Computed values

An O atom (bonded to 1 In, 1 Ga and 1 Zn; 3.51 Å from the defect) at interstitial H (charge -1; as H on metal; nearest metals In at 1.8 Å, In at 2.1 Å, Ga at 3.3 Å, Zn at 3.4 Å and In at 3.6 Å) in amorphous multicomponent oxide with In, Ga and Zn cations in a mole ratio of 2:2:1 was studied in r²SCAN (remark: not checked against measurements; a learned potential made the glass; usually not the lowest form at this charge; without the cell's charged background, about 0.2 eV higher per unit of positive charge; with the core hole its sign may differ), where its initial-state O 1s binding-energy shift (relative to its element's mean in the defect-free film) equals -0.51 eV and its initial-state O 1s binding-energy shift (relative to the same atom without the defect) equals -0.06 eV.

Within transition-state theory on HSE06-D3(BJ)//r2SCAN+rVV10, the reaction CoCp(CO)2 → C7H4CoO2* + H* (by C-H scission; CoCp(CO)2 = dicarbonyl(cyclopentadienyl)cobalt) on Cu2O(100) with bridging OH at an areal density of 5.6/nm², standing in for copper's native oxide (1.43 nm² supercell, gas pressure 10 Pa) (remark: r2SCAN+rVV10 missed its lab check on sticking probabilities; with estimated vibrations) is found to have a Arrhenius activation energy of the reaction from the adsorbed state (250 °C) of 1.26 eV, a log10 of the rate constant of the reaction from the adsorbed state in s⁻¹ (250 °C) of 0.3, a log10 of the reverse rate constant in s⁻¹ (250 °C) of -1.2 and a log10 of the forward rate per site in s⁻¹, ignoring the reverse reaction (250 °C) of -5.5.

Within HSE06, Fe_i diffusion in β-Ga2O3 (path: the lowest for long-range travel along one line, charge +2) (remark: a rival form or path lies close; not checked against measurements) is found to have a migration volume (positive if pressure raises the barrier) of -3.8 Å³.

the β polymorph of Ga2O3 (C2/m) with 6.3×10²⁰ fluorine atoms per cm³ in place of 1.11% of its oxygen atoms (periodic supercell, dopant charge state q = 0, site next to 3 Ga (1 on tetrahedral sites), undoped r2SCAN cell parameters, site point group m, SOC not included) was studied in r²SCAN (remark: the same calculation in HSE06 missed its lab check; another form is close in energy, and other methods may prefer it), where its optical effective mass along a (undoped host with as many electrons in rigid bands) equals 0.398 m_e, its optical effective mass along b (undoped host with as many electrons in rigid bands) equals 0.391 m_e and its optical effective mass normal to a and b (undoped host with as many electrons in rigid bands) equals 0.382 m_e.

gaseous (CH3)2CHNCH was studied in ωB97M-V//ωB97X-D3(BJ) (remark: not checked against measurements), where its adiabatic electron affinity equals 0.66 eV.

Hf substituting for Ti (Hf_Ti) in B1 TiC was studied in PBEsol (remark: not checked against measurements), where its isotropic principal value of the elastic dipole (positive if it expands the crystal) equals 8.5 eV.

gaseous CH2OH (name: hydroxymethyl radical) was studied in binary-encounter-Bethe (BEB) theory on Hartree-Fock orbitals with an ωB97M-V threshold, where its peak total electron-impact ionization cross section equals 4.49 Å².

Within RPBE on r2SCAN geometries, substitutional Cu on the Ru site in amorphous Ru46W28N26 (sample mean, one value per site) (remark: not checked against measurements; a learned potential made the glass; only 2 sites gave a value; sites were chosen for an easy hop of the host's atom) is found to have a binding energy to a neighbouring Ru vacancy (positive if they attract) of 0.22 eV.

the CHCHCCHCHC adsorbate on W(110) was studied in rev-vdW-DF2, where its net Bader charge on the adsorbate equals -2.45 e, its work function change on adsorption (one adsorbate per 1.14 nm²) equals -0.52 eV and its highest harmonic wavenumber of the adsorbate equals 3040 cm-1.

Within transition-state theory on optB88-vdW//r2SCAN+rVV10 (no better than guessing on published processes), the initial uptake of tetrakis(dimethylamido)hafnium after the inhibitor (dimethylamino)trimethylsilane (100 Pa; a full layer wherever it stays) on bare W(110) versus amorphous HfO2 with 6.7 OH per nm² (precursor at 10 Pa) (remark: r2SCAN+rVV10 missed its lab check on sticking probabilities; first steps on ideal surfaces, not a film's selectivity; one patch of a glass that a learned potential made; the limits are for a further step that takes 1 s or no time; this approach missed its lab check on selectivity; uptake on HfO2 is rough; uptake on W(110) may be too high) is found to have a lower limit of log10 of the uptake rate on W(110) over that on HfO2 (150 °C) of -9.8, a lower limit of log10 of the uptake rate on W(110) over that on HfO2 (250 °C) of -7.8, a upper limit of log10 of the uptake rate on W(110) over that on HfO2 (150 °C) of 3.1 and a upper limit of log10 of the uptake rate on W(110) over that on HfO2 (250 °C) of 2.4.

Within LAK on r2SCAN geometries, a Zn atom (bonded to 5 O; to 4 O without the defect; 2.70 Å from the defect) at interstitial H (charge -1; as a hydroxyl; nearest metals Ga at 2.3 Å, In at 2.4 Å, In at 2.6 Å, Zn at 2.7 Å and In at 2.9 Å) in amorphous multicomponent oxide with In, Ga and Zn cations in a mole ratio of 2:1:2 (remark: such values missed their lab check; a learned potential made the glass; metals trap two of the electrons, and in HSE06 such forms are almost never as stable as charge +1; the sign means little, as η is near 1) is found to have a quadrupole coupling C_Q of ⁶⁷Zn of 17.0 MHz.

gaseous Ta(OMe)5 (name: pentamethoxotantalum) was studied in PBE0-D3(BJ)//ωB97X-D3(BJ) (remark: not checked against measurements; the ion is at best metastable), where its adiabatic electron affinity equals -0.30 eV and its anion vertical detachment energy equals 0.53 eV.